TaN(001)/a-HfO2/TaN(001) stack with 4.8 extra O atoms per nm², O atom (bonded to 3 Hf at 2.09 to 2.15 Å; 4.3 Å into the amorphous HfO2 from the electrode's outer plane) in a stack by LAK ΔSCF on r2SCAN geometries (remark: atoms' shifts narrowly missed their lab check; one small model of the interface; the stack has a lower, rebuilt form; the shift's zero is unsure by a few tenths of an eV) → core-level O 1s binding-energy shift (relative to the mean line 3 to 5.5 Å from the metal in the amorphous HfO2) -0.27 eV
the reaction Cu(dmap)2* → Cu(CH3N(CH3)CH2C(CH3)O)(dmap)* + H* on Al-terminated θ-CuAl2(001) precovered with 15.9 Al per nm², 1.83 nm² cell, dmap: 1-dimethylamino-2-propoxide by harmonic transition-state theory on rev-vdW-DF2 (remark: this method missed its lab check on clean surfaces' barriers; may be too fast, as any rise to the separated fragments isn't counted) → log10 of the reaction probability per collision from the gas (300 °C) 0.0
InGaZnO4 (amorphous, low density, 5.53 g/cm³), O atom (bonded to 1 In, 1 Ga and 1 Zn; 2.98 Å from the defect) at an O vacancy (charge +2; the missing O was bonded to 3 Ga and 1 Zn; nearest metals Ga at 2.1 Å, Zn at 2.3 Å, Ga at 2.4 Å, Ga at 2.4 Å and Ga at 3.1 Å) by LAK on r2SCAN geometries (remark: such values missed their lab check; a learned potential made the glass) → quadrupole coupling C_Q of ¹⁷O 5.34 MHz
the gas-phase dissociation TeO2Cl2⁻ → TeO2Cl⁻ + Cl by ωB97M-V//ωB97X-D3(BJ) (remark: not checked against measurements) → dissociation energy at 0 K 1.27 eV